Calculated properties

According to r2SCAN, orthorhombic NaLaHf2O6 (sodium lanthanum hafnium oxide) in Imm2 has a density of 7.774 g/cm³, an average distance from each atom to its closest neighbor of 2.129 Å, an a of 5.745 Å, a cell length b of 8.017 Å, a lattice parameter c of 5.703 Å and an average distance between Hf and its 6 nearest neighbours of 2.071 Å.
According to PBE, orthorhombic ordered Cd0.5Zn0.5Se0.25S0.75 in Fmm2 has a density of 4.622 g/cm³, an average distance from each atom to its closest neighbor of 2.438 Å, an a of 8.071 Å, a cell length b of 8.125 Å, a lattice parameter c of 11.63 Å and an average distance between S and its 4 nearest neighbours of 2.472 Å.
According to PBE, orthorhombic ordered YHfZr0.5Ti1.5 in Fmm2 has a density of 6.973 g/cm³, an average distance from each atom to its closest neighbor of 2.997 Å, an a of 6.430 Å, a cell length b of 9.989 Å, a lattice parameter c of 11.41 Å and an average distance between Zr and its 12 nearest neighbours of 3.215 Å.
According to PBEsol, monoclinic Pd3Pt3Si2Ge in Pm has a density of 13.23 g/cm³, an average distance from each atom to its closest neighbor of 2.471 Å, an a of 6.486 Å, a cell length b of 3.546 Å, a lattice parameter c of 6.486 Å and an interaxial angle β in the conventional cell of 119.6 deg.
According to PBEsol, monoclinic TiGe2O6 in C2 has a density of 3.499 g/cm³, an average distance from each atom to its closest neighbor of 1.754 Å, an a of 9.531 Å, a cell length b of 4.983 Å, a lattice parameter c of 5.780 Å and an interaxial angle β in the conventional cell of 91.51 deg.
At the PBE level, monoclinic Hf2AsO2Br in P21 shows a density of 8.986 g/cm³, an average distance from each atom to its closest neighbor of 2.272 Å, an a of 5.798 Å, a cell length b of 5.808 Å, a lattice parameter c of 5.974 Å and an interaxial angle β in the conventional cell of 92.39 deg.
At the PBEsol level, orthorhombic La4SO3Te2 in C222 shows a density of 6.293 g/cm³, an average distance from each atom to its closest neighbor of 2.617 Å, an a of 5.961 Å, a cell length b of 13.21 Å, a lattice parameter c of 5.970 Å and an average distance between O and its 4 nearest neighbours of 2.420 Å.
At the PBEsol level, orthorhombic RbCuTiPN in Pmm2 shows a density of 4.028 g/cm³, an average distance from each atom to its closest neighbor of 2.261 Å, an average distance between N and its 4 nearest neighbours of 2.067 Å and an average distance between P and its 4 nearest neighbours of 2.330 Å.
At the r2SCAN level, orthorhombic ordered Ba0.5Sr0.5Hf0.5Ti0.5O3 in Pmmm shows a density of 6.838 g/cm³, an average distance from each atom to its closest neighbor of 2.163 Å, an a of 4.070 Å, a cell length b of 5.713 Å, a lattice parameter c of 5.717 Å and an average distance between Ti and its 6 nearest neighbours of 1.987 Å.
According to PBE, AlGa4P4Sb in Cm has a density of 4.085 g/cm³, an average distance from each atom to its closest neighbor of 2.410 Å, an a of 20.73 Å, a cell length b of 3.990 Å, a lattice parameter c of 5.631 Å and an interaxial angle β in the conventional cell of 105.8 deg.
According to r2SCAN, tetragonal MgZn2As2P4 in P-42m has a density of 3.766 g/cm³, an average distance from each atom to its closest neighbor of 2.472 Å, an a of 5.711 Å, a lattice parameter c of 5.796 Å, an average distance between Mg and its 4 nearest neighbours of 2.566 Å and an average distance between Zn and its 4 nearest neighbours of 2.452 Å.
According to PBE+D3(BJ), monoclinic Bi2SbAsSe3Te3 in Pm has a density of 7.133 g/cm³, an average distance from each atom to its closest neighbor of 2.885 Å, an a of 7.199 Å, a cell length b of 4.150 Å, a lattice parameter c of 9.918 Å and an interaxial angle β in the conventional cell of 104.1 deg.
At the PBEsol level, orthorhombic intermetallic PdIrCo6 in Pmm2 shows a density of 11.66 g/cm³, an average distance from each atom to its closest neighbor of 2.454 Å, an average distance between Ir and its 12 nearest neighbours of 2.581 Å and an average distance between Pd and its 12 nearest neighbours of 2.590 Å.
At the PBEsol level, monoclinic Ge2Sb2S2Te3 in Cm shows a density of 5.595 g/cm³, an average distance from each atom to its closest neighbor of 2.642 Å, an a of 13.01 Å, a cell length b of 5.752 Å, a lattice parameter c of 9.276 Å and an interaxial angle β in the conventional cell of 134.4 deg.
According to PBEsol, triclinic Mo2CrWB16 (molybdenum chromium tungsten boride) in P-1 has a density of 6.114 g/cm³, an average distance from each atom to its closest neighbor of 1.847 Å, an a of 4.033 Å, a cell length b of 5.773 Å, a lattice parameter c of 8.020 Å and an average distance between Cr and its 12 nearest neighbours of 2.211 Å.
At the PBE+D3(BJ) level, monoclinic ordered ReS0.75Se0.5Te0.75 in Cm shows a density of 9.584 g/cm³, an average distance from each atom to its closest neighbor of 2.492 Å, an a of 26.48 Å, a cell length b of 3.129 Å, a lattice parameter c of 5.849 Å and an interaxial angle β in the conventional cell of 98.93 deg.